Computed values

RPBE + dilute-defect thermodynamics gives Al_i in Ru2Al3 [No. 139] (remark: not checked against measurements; a host atom left its site as it relaxed) an effective E_f of the defect in stoichiometric material at low T of 4.89 eV. RPBE + dilute-defect thermodynamics predicts that V_Al in Ni5Al3 [No. 65] (the 2b Al site, with the a axis shorter than b) (remark: not checked against measurements) has an effective E_f of the defect in stoichiometric material at low T of 1.37 eV. RPBE + dilute-defect thermodynamics gives V_Al in Al6Re [No. 63] (Wyckoff position 8e (Al)) (remark: not checked against measurements) an effective E_f of the defect in stoichiometric material at low T of 1.87 eV. RPBE + dilute-defect thermodynamics gives Ni_i in Ni2Si (dinickel silicide) [No. 62] (remark: not checked against measurements; a host atom left its site as it relaxed; may depend on the cell's size) an effective E_f of the defect in stoichiometric material at low T of 3.07 eV.